Simulation summary

GFN1-xTB (tight binding) run on rutile TiO2, (100) plane strained biaxially by +0.75% finished: theoretical lowest direct bandgap = 1.460 eV [lab value: unstrained TiO2 (rutile, P42/mnm): smallest direct gap 3.2 eV]
HSE06@PBE run on TeMoO6 (No. 99) finished: theoretical lowest direct bandgap = 3.050 eV